DFT results

optB88-vdW//rev-vdW-DF2 run on reaction MoO2I2(g) + 3 BH3(g) → Mo(s) + BHI2(g) + 2 BH2OH(g) + H2(g) (remark: this method missed its lab check, putting depositions too far uphill) finished: electronic reaction energy ΔE_r = -3.25 eV, reaction free energy ΔG(T = 200 °C, p_i = 1 bar for each gas) = -2.97 eV, reaction free energy ΔG(T = 300 °C, p_i = 1 bar for each gas) = -2.96 eV, reaction free energy ΔG(T = 400 °C, p_i = 1 bar for each gas) = -2.94 eV
r2SCAN meta-GGA run on NNb2 (No. 162), Co diffusion via vacancies, Nb-substitutional, in a pair with V_Nb, rich limits at Δμ_i = 0 or zero vacancy formation energy, whichever is reached first, without other compounds (remark: this method missed its lab check; a lower path may be missing; diffusion in real samples may be far faster) finished: activation energy of diffusion with equilibrium vacancies, Nb-rich = 5.38 eV, activation energy of diffusion with equilibrium vacancies, N-rich = 3.81 eV
ωB97M-V/SMD//B3LYP-D4 run on first intermediate in the aqueous cleavage of the Si-O bond of SiF3-OPO(OH)2 (a cluster model of phosphosilicate glass) by HF2⁻, 3 further explicit waters, etchant at 1 mol/L, associative path; at this point: adduct finished: Si-O WBO (bond to leaving group) = 0.66, charge of the central Si in Knizia's intrinsic atomic orbital scheme = 2.05 e, partial charge on the leaving oxygen from intrinsic atomic orbital analysis = -0.99 e
r2SCAN meta-GGA run on Gd–Sc co-doped polar o-phase ZrO2 (Pca2_1) with Gd on 3.12% and Sc on 3.12% of cation sites, compensated by vacancies on 1.56% of O sites, fully relaxed (zero stress), one Zr30GdScO63 SQS realization, single ferroelectric domain, Voigt axes 1 ∥ long lattice vector and 3 ∥ P counted from fluorite (remark: not checked against measurements) finished: C11 = 339 GPa, C22 = 374 GPa, C33 = 374 GPa, C23 = 126 GPa, C13 = 104 GPa, C12 = 135 GPa
scalar-relativistic r²SCAN run on Ni–Tc pair (neutral atoms, isolated), energetically lowest electronic state obtained finished: E(next) − E(lowest) for the electron configurations found at R = 0.3 Å = 0.54 eV, E(next) − E(lowest) for the electron configurations found at R = 0.4 Å = 0.88 eV, E(next) − E(lowest) for the electron configurations found at R = 0.45 Å = 0.61 eV, E(next) − E(lowest) for the electron configurations found at R = 0.5 Å = 0.74 eV, E(next) − E(lowest) for the electron configurations found at R = 0.6 Å = 0.32 eV, E(next) − E(lowest) for the electron configurations found at R = 0.7 Å = 0.89 eV
r²SCAN+rVV10//rev-vdW-DF2 run on elementary step CHCHCHCCHO* + O* → CHCHCHCCO* + OH* on Cu(111) (remark: the same calculation in rev-vdW-DF2 missed its lab check) finished: transition-state energy relative to the separately adsorbed reactants = 1.37 eV
RPBE//rev-vdW-DF2 run on SiH3Cl_ads → SiH2Cl_ads + H_ads on silicon-terminated NbSi2(10-12) (remark: not checked against measurements) finished: reaction energy at infinite separation of the adsorbed species = -0.44 eV
r²SCAN+rVV10 run on supported In_4 cluster on hydroxylated α-Al2O3(0001) at a bridging-OH density of 15.3 nm⁻², lowest-energy structure found, unreacted with the surface (remark: this method missed its lab check) finished: island binding energy per atom with respect to well-separated adatoms (> 0 if bound) = 0.72 eV, detachment energy of one atom to an isolated adatom = 1.39 eV, cohesive energy per atom of the adsorbed cluster, including its bonding to the surface, vs. free atoms (positive = bound) = 1.71 eV, fragmentation energy, N → 2 + 2 atoms, both fragments adsorbed = 1.61 eV
r2SCAN meta-GGA run on iron-doped ZrO2, monoclinic P21/c polymorph, 6.25% cation-site substitution, 1.56% of O sites vacant as compensation, fully relaxed, single Zr30Fe2O63 SQS (remark: not checked against measurements) finished: calculated electronic band gap (counting any defect levels) = 1.98 eV
r2SCAN meta-GGA run on Cu substituting for Al at the coincidence interface of Al3Sc(111) with N-terminated TiN(111), area per solute 0.87 nm², supercell with 1:4 surface cells, rotation angle 0°, in-plane strains in TiN of -3.4% and -3.4% (remark: not checked against measurements; an idealized interface, with no sites tried inside the TiN; the conductor would break within itself first) finished: substitutional-solute segregation energy to the Al3Sc fracture surface from bulk Al3Sc (negative for favorable segregation) = 0.48 eV
PBEsol ΔSCF on r²SCAN geometries run on 4H-CSi (No. 186), interstitial B, 4H polytype, charge +3, atom: B with 4 C at 1.74 Å and 6 Si at 2.30 to 2.31 Å, part of the defect (remark: such values missed their lab check, which had only other elements) finished: B 1s core-level binding energy shift relative to substitutional B on the Si site in charge state -1 = 4.53 eV
transition-state theory on ωB97M-V//r²SCAN+rVV10 run on m-ZrO2(-111) hydroxylated with 4.5 bridging OH nm⁻², reaction O-H* + SiMe2(NMe2)2 → O-SiMe2(NMe2)* + HNMe2 (SiMe2(NMe2)2 = bis(dimethylamino)dimethylsilane), 10 Pa gas pressure, 1.33 nm² cell (remark: not checked against measurements) finished: −k_B d ln k_des/d(1/T) of the gaseous product at 250 °C = 0.38 eV, log10 of the rate coefficient for desorption of the gaseous product in s⁻¹ at 250 °C = 12.6
HSE06 hybrid DFT run on Ga dangling bond (backed by two As and one O) with added H near the interface of Al2O3 on Ga-terminated GaAs(001), GaAs side of interface 2 with Al2O3 (lower GaAs(001) face, cation-terminated), distance 0.5 Å (remark: one site in one model) finished: total spin magnetization in charge state 0 = 0.00 μ_B
LC-ωPBE-D3(BJ)/SMD//B3LYP-D4 with no outer waters run on the aqueous equilibrium [HfF(H2O)7]³⁺ + F⁻ ⇌ [HfF2(H2O)6]²⁺ + H2O (remark: the same calculation in ωB97M-V/SMD missed its lab check; the method's mean absolute error on like measurements is 8.8 log units) finished: log₁₀ K_bind (25 °C) = 26.2
r²SCAN with spin–orbit coupling run on B2C2La (No. 127), after r2SCAN structural relaxation finished: average Fermi velocity = 7.79 ×10⁵ m/s
r²SCAN+rVV10 run on free-standing (001) slab of tetragonal (P42/nmc) HfO2 with 3 cation layers, Miller indices referred to a 3.6 × 3.6 × 5.2 Å cell, clean surface, symmetry-constrained (remark: not checked against measurements; keeps its phase only while its symmetry is held) finished: d_1,2 (cation layers numbered from the surface, mean of both surfaces) = 2.636 angstrom
RPBE + transition-state theory with r²SCAN vibrations run on IrSi (No. 62), interstitial Si (remark: the same calculation in r2SCAN missed its lab check on diffusion in compounds; the perfect crystal would probably distort at 0 K; the crystal distorts easily, so it may depend on the cell) finished: log10 D_d ∥ c (defect diffusivity in cm²/s, T = 300 °C) = -6.7
PBE0-D3(BJ)/SMD//B3LYP-D4 with no outer waters run on the aqueous conversion of [Au(C3H3O4)(OH)(H2O)2]⁺ (square planar, singlet, ligand bound by 1 carboxyl O, protonated at carboxyl O) to [Au(C3H2O4)(H2O)2]⁺ (square planar, singlet, ligand bound by 2 carboxyl O), balanced by liquid water; ligand, in any protonation state: malonate (remark: not checked against measurements) finished: standard Gibbs energy change at 25 °C = -3.8 kJ mol⁻¹
r²SCAN+rVV10 run on pseudomorphic Ni on graphene, 3 monolayers finished: WF = 4.90 eV, shortest adlayer–C(substrate) interatomic distance, first adlayer = 3.15 angstrom, Bader charge q per atom, first atomic layer = -0.03 e, abs(μ_spin) per atom (Hirshfeld, top layer) = 0.78 μ_B, ε_d − E_F (top layer) = -1.89 eV
PBEsol on r²SCAN+rVV10 geometries run on NaCl-type MgO, (111) film clamped to the lattice of TiN, space group R-3m, pseudocubic axes a ≤ b ≤ c (remark: this method missed its lab check; functionals give different space groups) finished: optical dielectric constant ε_opt (E ∥ a) = 3.17, high-frequency relative permittivity ε_∞ in the b direction = 3.17, ε_∞ along c = 3.17
r²SCAN + transition-state theory with a kT/h prefactor run on O vacancy near the amorphous SiO2/amorphous InGaZnO4 interface, 3.1 Å into the amorphous InGaZnO4 from interface 2, total charge 0, reaction: the O vacancy + H2 → 2 H on its cations (remark: one path at one site in one model; an end point may not be fully relaxed; more than one step, with one saddle converged; the path dips below its end; not checked against measurements) finished: log10(k_rev/s⁻¹) with zero-point energy correction at 125 °C = -0.4, log10(k_rev/s⁻¹) with zero-point energy correction at 400 °C = 5.3
r²SCAN+rVV10 run on Sr adatom on free-standing graphene with a H-passivated six-atom pore (one ring missing), one H on each of the 6 rim atoms, at the relaxed adatom position finished: Bader partial charge of strontium = 1.09 e, local magnetic moment on the Sr atom from Hirshfeld partitioning = 0.43 μ_B, total spin magnetic moment = 0.01 μ_B, distance of closest approach between Sr and C atoms = 2.59 angstrom
PBEsol + non-self-consistent spin-orbit coupling run on Pt (No. 225), free-standing 0.9 nm thick (111) film, at 300 K, for charge transport in the [1-21] direction in a slab of 4 atomic planes (remark: not checked against measurements) finished: ballistic conductance per unit width = 19.2 G₀/nm, ballistic electrical conductance divided by cross-section area = 1.65 ×10¹⁵ S/m², ballistic conductance per unit area normalised by its bulk value = 0.928, fraction of bulk conductivity at the same constant scattering time = 0.837
scalar-relativistic r²SCAN run on Ca–Tl pair (neutral atoms, isolated), energetically lowest electronic state obtained finished: E(HOMO) at a distance of 2.2 Å = -3.79 eV, E(HOMO) at a distance of 2.4 Å = -3.55 eV, E(HOMO) at a distance of 2.6 Å = -3.35 eV, E(HOMO) at a distance of 2.8 Å = -3.50 eV